DFT-r2SCAN gives Ni₁₆Mn₆Si₇ (Fm-3m) a K0 of 180 GPa.